Relaxed structures from a DFT study of O2 adsorbed on α-cristobalite SiO2(101) with 4.9 OCH3 per nm²

They can include metastable forms and reference structures, such as a clean host or a free molecule. Learned potentials proposed many of the starting structures, and made any amorphous part.

A slab (C8H32O64Si32), relaxed in r2SCAN+rVV10 with the first 40 atoms held:
136
Lattice="12.8567 0 0 -2.0524 12.6918 0 0 0 27" pbc="T T F"
H 7.08 2.814 5
H 3.353 5.987 5
H -0.375 9.16 5
H 8.755 12.333 5
H 1.73 0.184 5.474
H 10.859 3.357 5.474
H 7.132 6.53 5.474
H 3.405 9.703 5.474
O 5.86 1.102 6.332
O 2.133 4.275 6.332
O 11.262 7.448 6.332
O 7.535 10.621 6.332
Si 6.589 2.542 6.355
Si 2.862 5.715 6.355
Si -0.866 8.888 6.355
Si 8.264 12.061 6.355
Si 2.254 0.294 6.843
O 9.267 0.518 6.773
Si 11.383 3.467 6.843
O 5.539 3.691 6.773
Si 7.656 6.64 6.843
O 1.812 6.864 6.773
Si 3.929 9.813 6.843
O 10.941 10.037 6.773
O 0 2.816 6.898
O 9.129 5.989 6.898
O 5.402 9.162 6.898
O 1.675 12.335 6.898
Si 5.232 0.017 7.345
O 2.383 1.84 7.29
Si 1.505 3.19 7.345
O 11.512 5.013 7.29
Si 10.634 6.363 7.345
O 7.785 8.186 7.29
Si 6.907 9.536 7.345
O 4.058 11.358 7.29
O 7.806 2.577 7.414
O 4.078 5.75 7.414
O 0.351 8.923 7.414
O 9.48 12.096 7.414
Si 9.105 1.718 7.844
Si 5.377 4.891 7.844
Si 1.65 8.064 7.844
Si 10.779 11.237 7.844
O 10.407 2.675 7.865
O 6.679 5.848 7.865
O 2.952 9.021 7.865
O -0.775 12.193 7.865
O 5.26 0.653 8.831
O 1.532 3.826 8.831
O 10.662 7 8.83
O 6.934 10.173 8.831
O 8.912 1.116 9.328
O 5.182 4.288 9.327
O 1.457 7.462 9.328
O 10.584 10.634 9.327
Si 4.69 0.406 10.319
O 0.188 2.161 10.32
Si 0.963 3.579 10.319
O 9.317 5.334 10.318
Si 10.092 6.752 10.319
O 5.59 8.507 10.32
Si 6.364 9.925 10.319
O 1.862 11.68 10.318
O 3.67 1.588 10.724
O -0.057 4.761 10.724
O 9.072 7.933 10.724
O 5.345 11.107 10.724
Si 9.519 1.293 10.816
Si 5.791 4.465 10.813
Si 2.064 7.639 10.815
Si -1.664 10.811 10.813
O 10.984 0.625 10.922
O 7.256 3.796 10.917
O 3.53 6.971 10.922
O -0.199 10.142 10.918
O 9.666 2.855 11.203
O 5.94 6.027 11.199
O 2.212 9.201 11.202
O -1.515 12.373 11.199
Si 12.502 1.022 11.324
Si 8.772 4.196 11.322
Si 5.047 7.368 11.324
Si 1.318 10.542 11.322
O 5.901 0.444 11.387
O 2.174 3.617 11.387
O 11.303 6.79 11.387
O 7.576 9.963 11.387
O 8.52 0.551 11.844
Si 3.48 2.773 11.814
O 4.793 3.723 11.844
Si -0.248 5.946 11.814
O 1.065 6.897 11.844
Si 8.882 9.118 11.814
O 10.195 10.069 11.844
Si 5.155 12.291 11.814
O -0.242 1.605 12.831
O 8.879 4.784 12.828
O 5.16 7.951 12.831
O 1.425 11.129 12.828
O 3.205 2.223 13.308
O -0.523 5.396 13.308
O 8.606 8.569 13.308
O 4.879 11.742 13.308
H 4.385 0.56 13.723
H 0.657 3.733 13.722
H 9.786 6.906 13.723
H 6.059 10.078 13.722
H 1.011 0.294 13.845
H 6.415 6.641 13.844
H 10.107 3.47 13.868
H 2.659 9.818 13.865
C 0.051 0.801 13.969
C 9.145 3.979 13.971
C 5.455 7.147 13.969
C 1.696 10.323 13.97
H 12.123 0.057 14.137
C 4.197 1.568 14.096
H 5.134 2.132 14.093
H 8.356 3.236 14.121
C 0.47 4.74 14.096
H 1.407 5.304 14.092
H 4.671 6.402 14.137
C 9.598 7.914 14.096
H 10.536 8.477 14.093
H 0.909 9.578 14.122
C 5.873 11.086 14.095
H 6.811 11.649 14.09
H 0.107 1.461 14.834
H 9.182 4.638 14.838
H 5.511 7.807 14.834
H 1.733 10.982 14.838
H 3.82 1.512 15.118
H 0.093 4.685 15.118
H 9.222 7.859 15.118
H 5.498 11.032 15.118
